Calculated properties

Q: What does r2SCAN give for P migration by the interstitial mechanism in W (space group Im-3m) (at the highest saddle for diffusion in three dimensions, P next to 6 W)?
A: The shortest P-W distance is 2.17 Å, the distance of P from the nearest ideal W site is 1.71 Å and the length of P's hop is 0.81 Å.